We ran HISS on interstitial H near the interface of Si3N4 on the polar faces of GaN (1.0 Å into the amorphous Si3N4 from interface 1, the Ga face, (0001), of GaN against Si3N4, bonded to 1 N at charge +1, bonded to 1 Si at charge -1) (remark: one site in one model; shallow levels aren't counted; the defect moves or rebonds away from this site) and found that its stable defect charge at EF − EV = 0, with EV that of GaN is 1 e and its stable charge state at the CBM of GaN is -1 e.
When V_N near the Al2SiO5/GaN(0001) interface (depth 3.5 Å in GaN, interface 2 = N-polar (000-1) GaN meeting Al2SiO5, 4 Ga nearest neighbours) is calculated with HSE06 hybrid DFT (remark: one site in one model; shallow levels aren't counted), the stable defect charge at EF − EV = 0, with EV that of GaN is 3 e and the stable charge state at the CBM of GaN is 1 e.
We ran HSE06 hybrid DFT on a Ga vacancy near the interface of pseudomorphic Al0.5Ga0.5N on GaN(0001) (3.5 Å into the Al0.5Ga0.5N from interface 2, the N face, (000-1), of GaN against Al0.5Ga0.5N, at a site bonded to 4 N) (remark: one site in one model; shallow levels aren't counted; the defect moves or rebonds away from this site) and found that its stable defect charge at EF − EV = 0, with EV that of GaN is 3 e and its stable charge state at the CBM of GaN is -3 e.
We ran TASK on Si on Ga's site with added H near the interface of Al2O3 on GaN(0001) (3.5 Å inside GaN from interface 1, Al2O3/GaN on the (0001) Ga face) (remark: one site in one model; shallow levels aren't counted; the passivant doesn't stay bonded at the defect; its depth differs with its charge) and found that its stable defect charge at EF − EV = 0, with EV that of GaN is 2 e and its stable charge state at the CBM of GaN is 0.00 e.
We ran TASK on substitutional N on the O site near the interface of SiO2 on the polar faces of GaN (interface 2, GaN (000-1) (N face)/amorphous SiO2, d = 2.6 Å into the SiO2, site bonded to 2 Si atoms) (remark: one site in one model; shallow levels aren't counted; includes a wider rearrangement of the stack; a more oxidized form may be more stable) and found that its stable defect charge at EF − EV = 0, with EV that of GaN is 3 e and its stable charge state at the CBM of GaN is -1 e.
When an O vacancy near the interface of HfO2 on GaN(0001) (0.8 Å into the amorphous HfO2 from interface 1, the Ga face, (0001), of GaN against HfO2) is calculated with HISS (remark: one site in one model; shallow levels aren't counted; includes a wider rearrangement of the stack; a lower structure may be missing), the stable defect charge at EF − EV = 0, with EV that of GaN is 2 e and the stable charge state at the CBM of GaN is 0.00 e.